Compound	Symmetry	Case	Method	Remark	Surface energy [J/m²]
Ni4Au2Si7	C2/m, No. 12	(001) surface plane, 14.9 Å thick film	HSE06	doubtful: it includes the strain energy of another functional's geometry	1.94